Simulation summary

Fr2NiCl6 (francium nickel chloride) in Fm-3m | DFT-PBEsol | mean electron mass: 1.31 electron masses
Hf4 S3 Se7 Sn1 in P3m1, P incorporated on the Se sublattice (site 1 of 7), 14.3% P doping | DD-RSH-CAM (remark: doubtful) | net spin moment of the cell: 0.125 μB | largest spin moment on one atom: 0.039 μB
Y5MoWS12 in C2 | DFT-r2SCAN | mean distance from Mo to its 6 nearest neighbours: 2.435 Å | mean distance from W to its 6 nearest neighbours: 2.409 Å
SrYO4 (strontium yttrium oxide) in C2/m | DFT-PBEsol | volume: 14 Å³ per atom
ScPtGe in Pnma, (001) surface, 3.7 Å film | r2SCAN+SOC (remark: doubtful: it includes the strain energy of another functional's geometry) | surface energy: 1.6 J/m²
As1 Ga5 In1 N1 P4 in R3 | PET-OMAD-S (machine-learned potential) | elastic constant C44: 37.65 GPa | highest zone-centre vibration of the computed cell: 491.8 cm⁻¹ | energy of mixing from In6NP4As and Ga6NP4As in the R3 structure: 4.201 meV/atom | Poisson's ratio (Hill average): 0.270 | Vickers hardness (empirical estimate): 6.705 GPa | longitudinal speed of sound in a polycrystal: 5.431 km/s
SrRh2As2 (strontium rhodium arsenide) in I4/mmm, Pb incorporated on the As sublattice, on 1 of 10 sublattice sites | DFT-PBEsol | substitution energy: 1.3 eV
Hf2 S4 Se2 Ta1 in C2/m, 2D sheet, 3 ML | r2SCAN+SOC | work function: 5.2 eV
tetragonal zircon BiVO4, Er incorporated on the Bi sublattice, on 1 of 6 sublattice sites | PBEsol+SOC (remark: doubtful) | net spin moment of the cell: 2.82 μB | largest spin moment on one atom: 2.690 μB | largest orbital moment on one atom, in size: 2.968 μB
IrSnS4 (iridium tin sulfide) in C2/m, 2D sheet, 4 ML | HSE12 | work function: 6.9 eV
Mo3B2 (molybdenum boride) in P4/mbm, Y incorporated on the Mo sublattice (12-fold site), 8.33% Y doping | DFT-PBEsol | density of states within about 0.4 eV of the Fermi level: 0.531 states/eV per atom
HfPd2Au6 intermetallic in C2/m | DFT-r2SCAN | energy of formation: -0.3 eV per atom
Cd3 S1 Se4 Zn2 in Cm, neutral Zn antisite on the Cd site (next to 4 Se), 30 atoms per supercell, pure elements as reference | DFT-PBEsol | defect formation energy: -0.3 eV
Ti10Sn7 intermetallic in P-31m, (10-10)-oriented surface, 14.1 Å thick layer | HISS | work function: 4.6 eV
Cd4 Se1 Te4 Zn1 (010) surface in Cm, 6.7 Å thick layer | r2SCAN+D4 | ionization potential: 5.6 eV
Zr3NbC4 in Cmmm, neutral Zr vacancy (site 1 of 2), 32-atom cell | DFT-HSE06 | density of states within about 0.4 eV of the Fermi level: 0.163 states/eV per atom
Mg3RhPd2Ga3 in P-62m, Sn substituting for Mg, 1 in 9 | r2SCAN+SOC | density of states within about 0.4 eV of the Fermi level: 0.362 states/eV per atom
ZrS3 (zirconium sulfide) in P2_1/m | HSEsol | theoretical widest gap near the Fermi level: 1.890 eV | theoretical gap between filled and empty levels: 1.890 eV [measured: optical gap 2.2 eV (ZrSe3 type, optical absorption)]
ZrPd2Zn2, (100) film, about 11 Å thick (on the ordered crystal's own axes), with Ni for the outermost Pd | DFT-r2SCAN | density of states within about 0.2 eV of the Fermi level: 0.708 states/eV per atom
La2Pd6In in P-3m1, (10-11) surface, 11.6 Å film | PET-MAD-S 1.6 (machine-learned potential) | surface energy: 1.1 J/m²
Ag2 Cd1 Ge1 Se3 Te1 (010) surface in Cm, 8.4 Å thick layer | r2SCAN+SOC (remark: doubtful: it includes the strain energy of another functional's geometry) | surface energy: 0.3 J/m²
Au1 Rb1 S2 Se1 (110) surface in C2/c, 10.9 Å thick layer | DFT-HSE06 | ionization potential: 5.8 eV
Cr2Co3Ni3 in Pmmm, Mn substituting for Ni (next to 6 Co, 4 Cr and 2 Ni), 1 in 12 | DFT-r2SCAN | largest spin moment on one atom: 3.000 μB
CaIr2GaSi (calcium iridium gallium silicide), (100)-oriented film, film thickness ~8 Å, plane indexed on the ordered lattice, La replacing the outermost Ca atoms | vdW-DF (remark: doubtful) | density of states within about 0.2 eV of the Fermi level: 0.404 states/eV per atom
Ba2ZnBi2 intermetallic in Cmc2_1, Te incorporated on the Bi sublattice (8-fold site), on 1 of 12 sublattice sites | r2SCAN+D3(BJ) | theoretical widest gap near the Fermi level: 0.209 eV | theoretical gap between filled and empty levels: 0.000 eV
Pt4AuSn intermetallic in P2_1/m | DFT-r2SCAN | energy of formation: -0.2 eV per atom
W2SSe3 in P3m1, neutral W vacancy (site 1 of 4), 48-atom cell | r2SCAN+rVV10 | mean outward shift of the defect site's first shell of neighbours: -0.016 Å | largest shift of a host atom: 0.095 Å
Ti2AgAl3 intermetallic in R-3m, Sn incorporated on the Al sublattice, on 1 of 12 sublattice sites | DFT-HSE06 | substitution energy: 1.0 eV
SrMnZrN3 (strontium manganese zirconium nitride) in P2_1/m, (001)-oriented surface, 14.6 Å thick layer | DFT-r2SCAN (remark: doubtful) | surface energy: 1.4 J/m²
C2 Cs1 N5 (001) surface in C2/c, 12.0 Å thick layer | DFT-HSE06 | surface energy: 0.0 J/m²
HfZr2TiSi8 (hafnium zirconium titanium silicide) in Amm2, neutral Zr vacancy, 36 atoms per supercell, pure elements as reference | DFT-r2SCAN | defect formation energy: 3.8 eV
CuMoO4-III in P-1, (100) surface, 13.9 Å film | TM (remark: not the ground state; doubtful: it includes the strain energy of another functional's geometry) | surface energy: 2.6 J/m²